DFT results

[PET-OMAD-S (machine-learned potential)] PbSi6C7 (R3m): Hill-averaged shear modulus GH = 137.8 GPa, VRH Young's modulus = 333.5 GPa, elastic stiffness c11 = 402.7 GPa, elastic stiffness c12 = 106.3 GPa, elastic stiffness c13 = 60.87 GPa, elastic stiffness c33 = 460.8 GPa
[AM05] SrAg2GaGe (I4mm): formation energy per atom = -0.34 eV/atom
[HSE06 hybrid DFT] TiSnO4 (I-4m2): atomic volume = 12.5 Å^3/atom
[MACE-MPA-0+D3(BJ) (machine-learned potential)] KCoO2 (P4/nmm) (remark: not the ground state): wavenumber of the lowest-lying optical phonon at the Brillouin zone centre (negative if imaginary) = 93.26 cm⁻¹
[PBEsol+DMFT] W2TiMoS8 (P3m1): largest local d moment surviving at long times in the paramagnet = 0.061 μ_B, max. instantaneous d moment = 1.733 μ_B, quasiparticle mass enhancement factor m*/mb = 1.065
[GGA-PBEsol] MoPt3 (P6_3/mmc): density of states N(E) averaged over approximately EF ± 0.2 eV = 0.708 states/eV per atom
[PET-OMAD-S (machine-learned potential)] CaNbNO2 (P4mm): atomic volume = 13.4 Å^3/atom
[GGA-PBEsol] Sr2Ca2Sb2S (I4/mmm) (remark: without LO-TO splitting): highest Γ-point phonon frequency = 416 cm⁻¹